tetragonal SiNbC₂ [I4₁/amd, #141] | r2SCAN | electronic density of states near the Fermi level (within about 0.2 eV): 0.385 states/eV per atom
trigonal BeCd₂Te₃ [P3m1, #156] | PBEsol (remark: doubtful) | ⟨ε_∞⟩: 8.466 | orientationally averaged refractive index in the long-wavelength limit: 2.910